Computed values

* Mg₄CdSnS₆ (space group P2/m): r2SCAN formation energy -1.28 eV per atom
* ordered Sc₂In₀.₅Ga₀.₅N (space group P6̄m2): PBEsol+SOC density of electronic states g(E) within roughly 0.2 eV on either side of the Fermi level 0.525 states/eV per atom